{"formula": "bare NiAl(110)", "case": "F atom (bonded to 2 Al of the surface) of reacted CF2 (split into CF (on Al and Ni) and F (on Al)), coverage 1.08 per nm²", "xc": "r²SCAN on r²SCAN+rVV10 geometries", "remark": "other products may be lower", "ground-state q_Bader(F) [e]": -0.94, "Bader charge on F in the core-hole state, including the charge of the hole [e]": -0.17, "Bader electrons gained by the adsorbate upon core-hole creation (overestimates the charge transfer)": 0.24}
{"formula": "In-substitutional Al in freestanding ML InSe", "xc": "HSE06", "remark": "such sites, shapes and spins missed their lab check", "overall spin moment when the charge is +2 [Bohr magnetons]": 0.0, "d(Al–Se) to the nearest neighbour at q = +2 [Å]": 2.32, "Q_B(Al) at q = +2 [e]": 2.14, "overall spin moment when the charge is +1 [Bohr magnetons]": 1, "d(Al–Se) to the nearest neighbour at q = +1 [Å]": 2.39, "Q_B(Al) at q = +1 [e]": 1.88}
{"formula": "anatase TiO₂ supercell of 8 formula units with 1 W substituting for Ti and 2 N for O", "case": "single-domain Cm phase, lowest-energy configuration sampled, clamped at its stress-free lattice, 0 K, parent anatase axes ordered a ≤ b", "xc": "LDA", "remark": "the same calculation in r2SCAN+rVV10 missed its lab check", "dielectric constant along b between fields of ±1 MV/cm": 54.2, "b-axis induced polarization at E = 1 MV/cm (stiffer bias polarity) [μC cm⁻²]": 4.51, "stored energy density U under an electric field of 1 MV/cm in the less polarizable sense along b [J/cm³]": 2.22, "P(1 MV/cm) − P(0) along the softer sense of b [μC cm⁻²]": 4.92, "stored energy density at 1 MV/cm along the b axis for the softer field polarity [J/cm³]": 2.49}
{"formula": "free-standing (110) film of 10 cation layers cut from zinc blende (F-43m) GaN", "case": "Miller indices referred to a 4.5 × 4.5 × 4.5 Å cell, clean surface", "xc": "r²SCAN+rVV10", "remark": "the same calculation in HSE06 missed its lab check; the k-mesh can miss a band edge", "bulk-referenced ionization potential (average of the two surfaces) [eV]": 6.13}
{"formula": "gaseous VO(OMe)3⁻", "case": "doublet, anion of: trimethoxooxovanadium", "xc": "ωB97X-D3(BJ)", "minimum spin population on one MeO ligand (Hirshfeld)": 0.01, "highest Hirshfeld spin density on a single methoxy group": 0.04}
{"formula": "H₂O₂ adsorbate on a bare m-ZrO₂(-111) slab", "case": "adsorbed as the whole molecule, 0.75 per square nanometre", "xc": "rev-vdW-DF2//r²SCAN+rVV10", "remark": "at best metastable, as a reacted form is lower in r2SCAN+rVV10", "E_ad (negative values indicate attraction to the surface) [eV]": -1.33}
{"formula": "isolated neutral Sr–Tl atom pair", "case": "head-on approach along the lowest potential curve found, at the stated c.m. energy", "xc": "scalar-relativistic r²SCAN", "remark": "not checked against measurements", "minimum approach distance at an energy of 300 eV [Å]": 0.980, "minimum approach distance at an energy of 1000 eV [Å]": 0.729, "minimum approach distance at an energy of 3000 eV [Å]": 0.529}
{"formula": "LuTl₃", "sg": "Pm-3m", "case": "r2SCAN-relaxed structure", "xc": "r²SCAN + Boltzmann transport with a constant mean free path", "remark": "this method missed its lab check; the bands' parts of the mean Hall coefficient nearly cancel, so unequal scattering could change even its sign", "normal Hall coefficient at 295 K (low field, negative for n-type conduction) [×10⁻¹⁰ m³/C]": -0.174}
{"formula": "quartz (silica)", "sg": "P3₂21", "case": "(As_Si + B_Si) complex, charge -1, spin 1/2, about C1 symmetry, nucleus: O with 1 Si at 1.60 Å and 1 As at 1.89 Å, 1.89 Å from the atom with the most spin", "xc": "HSE06", "remark": "this charge is never the stable one", "Fermi contact hyperfine coupling a_iso of ¹⁷O [MHz]": -154, "anisotropic part b of the ¹⁷O hyperfine interaction (A∥ = a_iso + 2b) [MHz]": -36.5, "¹⁷O quadrupole coupling constant [MHz]": -5.81, "EFG asymmetry parameter η": 0.65, "Voronoi spin population of the atom [electrons]": 0.218, "s-orbital spin population in the atom's PAW sphere [electrons]": 0.018}
{"formula": "the gas-phase reaction Ta(NMe2)5 + H2 → TaH(NMe2)4 + HNMe2", "xc": "r²SCAN-D4//PBE0-D3(BJ)", "remark": "not checked against measurements", "enthalpy of activation at 298 K (one step, relative to separated reactants) [kJ/mol]": 84.4}
{"formula": "a-Al₂O₃ (7.2 OH/nm²)", "case": "C atom (bonded to H, N and C; one of 2 alike) of intact adsorbed pyridine, at a coverage of 0.90/nm²", "xc": "r²SCAN on r²SCAN+rVV10 geometries", "remark": "one small patch, and a learned potential made the glass; the surface is metastable, as it has a lower form", "ground-state q_Bader(C) [e]": 0.43, "spread of initial-state C 1s binding-energy shifts over like sites (maximum minus minimum) [eV]": 0.06}
{"formula": "the gas-phase dissociation InHCl⁺ → InH⁺ + Cl", "xc": "ωB97M-V//ωB97X-D3(BJ)", "remark": "not checked against measurements", "ΔE of dissociation at 0 K [eV]": 3.38}
{"formula": "chlorinated (-111) facet of m-HfO₂ carrying 9.2 Cl per square nanometre", "case": "ligand transfer Cl* + Hhfac → hfac* + HCl, which hands hfac to a top Hf atom (originally bonded to 4 O and 3 Cl), 1.31 nm² slab cell", "xc": "RPBE//r²SCAN+rVV10", "remark": "not checked against measurements; includes the strain of a crowded layer", "E_ads of the reactant prior to reaction (more negative = stronger binding) [eV]": 0.31}
{"formula": "an isolated pair of neutral B and Se atoms", "case": "lowest electronic state found, relative to the separate atoms", "xc": "scalar-relativistic ωB97M-V", "remark": "not checked against measurements", "interaction energy at a separation of 0.8 Å [eV]": 81.93, "interaction energy at a separation of 0.9 Å [eV]": 51.54, "interaction energy at a separation of 1 Å [eV]": 31.11, "interaction energy at a separation of 1.1 Å [eV]": 17.26, "interaction energy at a separation of 1.2 Å [eV]": 8.112, "interaction energy at a separation of 1.3 Å [eV]": 2.268}
{"formula": "diamond cubic silicon", "sg": "Fd-3m", "case": "Au_Si, global-minimum configuration found for each charge state", "xc": "HSE06", "remark": "the spin is unsure", "formation enthalpy change ΔH_f of the defect (q = +1, E_F = E_VBM) at -1.5% hydrostatic volumetric strain [meV]": 23, "formation enthalpy change ΔH_f of the defect (q = +1, E_F = E_VBM) at +1.5% hydrostatic volumetric strain [meV]": -24, "formation energy shift for q = +1 at E_F = E_V under -2% in-plane biaxial strain on (001), energetically preferred orientation [meV]": -253, "formation energy shift for q = +1 at E_F = E_V under +2% in-plane biaxial strain on (001), energetically preferred orientation [meV]": -53, "E_form(ε = -1%) − E_form(ε = 0), uniaxial σ ∥ [110], q = +1, E_F = E_V, lowest-energy orientation [meV]": -1, "E_form(ε = +1%) − E_form(ε = 0), uniaxial σ ∥ [110], q = +1, E_F = E_V, lowest-energy orientation [meV]": -29}
{"formula": "wurtzite CaO", "case": "stress-free, space group P63/mmc", "xc": "r²SCAN+rVV10", "remark": "not checked against measurements; the wurtzite cell's phonons weren't tested", "smallest unit-cell parameter [Å]": 3.965, "median of the lattice constants a, b and c [Å]": 3.966, "longest lattice parameter [Å]": 4.756, "V/Z [Å³]": 32.38, "maximum atomic displacement from ideal positions [Å]": 0.55}
{"formula": "polar orthorhombic (Pca21) HfO2 with Si on 3.12% of the cation sites and uncompensated vacancies on 1.56% of the O sites", "case": "stress-free, one quasi-random Hf31SiO63 cell", "xc": "HSE06", "remark": "not checked against measurements", "calculated energy band gap (counting any defect levels) [eV]": 2.44}
{"formula": "ordered Hf₀.₅Zr₀.₅O₂", "sg": "Pc", "case": "(N_O + V_O) complex, orthorhombic (polar), alternating (001) atomic layers of Hf and Zr, defect charge -1, site 1 bond lengths O–Hf 2.12–2.24 Å (×2) and O–Zr 2.15–2.26 Å (×2), site 2 bond lengths O–Hf 2.13–2.25 Å (×2) and O–Zr 2.13–2.26 Å (×2)", "xc": "r²SCAN", "net Bader charge of one oxygen atom located 3.9 Å from the centre of the defect [e]": -1.34, "net Bader charge of one oxygen atom located 4.9 Å from the centre of the defect [e]": -1.33, "net Bader charge of one oxygen atom located 5.1 Å from the centre of the defect [e]": -1.32}
{"formula": "aqueous-phase hydrolysis by H2O of the Si–N bond of the SiO_xN_y model cluster Si(OSiH₃)(NH₂)₂-NHSiH₃", "case": "associative pathway in pure water, 3 extra explicit H2O", "xc": "r²SCAN-D4/SMD//B3LYP-D4", "remark": "this method missed its lab check; the change with temperature is unreliable; ωB97M-V's Si-N barriers are far below those from measured etch rates", "per-bond log10 TST rate (rate in s⁻¹) in water alone at T = 80 °C": 1.2, "per-bond log10 TST rate (rate in s⁻¹) in water alone at T = 160 °C": 1.7}
{"formula": "O-deficient t-Hf₀.₂₅Zr₀.₇₅O₂ (P42/nmc) with 4.69% of O sites vacant and uncompensated", "case": "fully relaxed Zr₂₄Hf₈O₆₁ supercell, one special quasi-random structure", "xc": "r²SCAN+rVV10", "volume per cation [Å³]": 33.22}
{"formula": "vapor-phase RhO(OH)₂ splitting into neutral RhO(OH) and OH fragments", "xc": "B2GP-PLYP-D3(BJ)//ωB97X-D3(BJ)", "remark": "not checked against measurements", "bond dissociation energy at 0 K [eV]": 3.12}
{"formula": "aqueous oxidation of the Si-Si bond of SiH3-SiH3 (a cluster model of silicon) by HO2⁻", "case": "3 extra explicit H2O, [etchant] = 1 M, multistep oxidation pathway", "xc": "ωB97M-V/C-PCM//B3LYP-D4", "remark": "this method missed its lab check", "Gibbs free energy of the reactant complex relative to the separated reactants at 25 °C [kJ/mol]": 23.8, "ΔG_TS1 relative to the sum of the isolated reactants (Si–O bond making, T = 25 °C) [kJ/mol]": 26.3, "G(intermediate) − G(separated reactants) with the bond still intact at 25 °C [kJ/mol]": 13.1, "G(TS2) − G(separated reactants) at 25 °C (TS2: Si–O formation, Si–Si and O–O cleavage) [kJ/mol]": 42.4, "Gibbs free energy of the product complex relative to the separated reactants at 25 °C [kJ/mol]": -512.7}
{"formula": "β-Si3N4(0001) with 6.0 F and 6.0 NH per nm², after adsorbing 4.0 HF per nm²", "case": "1.50 nm² cell", "xc": "r²SCAN+rVV10", "remark": "a rebuilt layer, which a real surface needn't reach", "shift of the vacuum level from the unmodified surface, relative to the potential deep in the slab [eV]": 0.19}
{"formula": "Si_2O≡Si dangling bond near the Si(001)/SiO₂ interface", "case": "located in Si, interface 1 at a distance of 1.3 Å", "xc": "HSE06", "remark": "one site in one model; one charge is only metastable; this method failed its lab check", "ε(0/-1) − E_VBM, Si [eV]": 1.22}
{"formula": "the reaction CH3N(CH)CH* → CH3NCH* + CH* on Al/Ir-terminated IrAl(110)", "xc": "harmonic transition-state theory on RPBE//rev-vdW-DF2", "log10 of the forward rate constant in s⁻¹ at 200 °C": -3.5, "log10 of the forward rate constant in s⁻¹ at 300 °C": -0.6, "log10 of the forward rate constant in s⁻¹ at 400 °C": 1.4, "log10 of the site-normalized backward rate constant in s⁻¹ at unit coverages, 300 °C": 2.3}
{"formula": "amorphous InGaZnO4 of low density (5.24 g/cm³)", "case": "O atom (bonded to 1 In, 1 Ga and 1 Zn; 2.87 Å from the defect) at an O vacancy (charge +2; the missing O was bonded to 2 In, 1 Ga and 1 Zn; nearest metals Zn at 1.9 Å, Ga at 2.0 Å, In at 2.3 Å, In at 3.1 Å and In at 3.6 Å)", "xc": "HSE06 on r²SCAN geometries", "remark": "such values missed their lab check; a learned potential made the glass; includes a lasting rearrangement of the glass", "electric quadrupole coupling constant C_Q of the O-17 nucleus [MHz]": 4.84}
{"formula": "wurtzite-structure AlN containing 8.33 at.% zinc and 8.33 at.% zirconium relative to total cations", "case": "(0001) film, 0% biaxial strain, one Al₄₀Zn₄Zr₄N₄₈ SQS", "xc": "r²SCAN+rVV10", "remark": "this method missed its lab check", "ε_xx^∞ (x ⊥ c)": 4.70, "electronic contribution-only relative permittivity ε_∞,33, 3 ∥ c": 4.97}
{"formula": "vapor-phase conversion of BCl₃ and AlH₃ into BHCl₂ and AlH₂Cl by exchange of ligands", "xc": "transition-state theory with Eckart tunneling on CCSD(T)//ωB97X-D3(BJ)", "remark": "not checked against measurements; in ωB97M-V at 300 °C it's limited by collisions, so only an upper bound; overstated, as the saddle lies below the reactants; a second search found a slower path, over a saddle", "log10 of the high-pressure-limit rate constant (cm³ molecule⁻¹ s⁻¹) at 100 °C": -9.3, "log10 of the high-pressure-limit rate constant (cm³ molecule⁻¹ s⁻¹) at 200 °C": -9.3, "log10 of the high-pressure-limit rate constant (cm³ molecule⁻¹ s⁻¹) at 300 °C": -9.3, "log10 of the high-pressure-limit rate constant (cm³ molecule⁻¹ s⁻¹) at 400 °C": -9.2}
{"formula": "Ruddlesden-Popper Sr4Ti3O10 with 1 Sn for Ti in 2 formula units", "case": "stress-free, space group C2/m, the ideal Ruddlesden-Popper cell's axes a ≤ b", "xc": "PBEsol on r²SCAN+rVV10 geometries", "remark": "not checked against measurements", "⟨Z*_aa⟩ of Sr [e]": 2.45, "site-averaged b-axis Born effective charge of strontium [e]": 2.46, "⟨Z*_cc⟩ of Sr [e]": 2.68, "⟨Z*_aa⟩ of Ti [e]": 6.83, "site-averaged b-axis Born effective charge of titanium [e]": 6.84, "⟨Z*_cc⟩ of Ti [e]": 5.97}
{"formula": "F substituting for O in a stack of amorphous Ta₂O₅ sandwiched between TiN(001) electrodes, with 5.2 nm⁻² of excess O", "case": "mixed Ta/Ti site (1 Ta, 1 Ti), 2.0 Å from the electrode's outermost plane at interface 1, 8.6×10¹³ cm⁻²", "xc": "PBEsol", "remark": "one site in one model; only its sign was checked against measurements", "ΔΦ_B,n (> 0 when the effective work function increases) [eV]": -0.05}
{"formula": "the gas-phase dissociation SnCl(OEt) → SnCl + OEt", "xc": "r²SCAN-D4//ωB97X-D3(BJ)", "remark": "not checked against measurements; a structure keeps a stray imaginary mode", "bond dissociation energy at 0 K [eV]": 3.29}
{"formula": "tetragonal rutile tin dioxide", "case": "Mg_Sn, charge -1, spin 1/2, about Cs symmetry, nucleus: O with 2 Sn at 2.01 to 2.02 Å and 1 Mg at 2.08 Å, 2.92 Å from the atom with the most spin, mean of 2 alike", "xc": "r²SCAN on HSE06 geometries", "remark": "in a test radical the isotropic part was over 25% off the all-electron value", "Fermi contact hyperfine coupling a_iso of ¹⁷O [MHz]": -7.30, "anisotropic part b of the ¹⁷O hyperfine interaction (A∥ = a_iso + 2b) [MHz]": -8.36}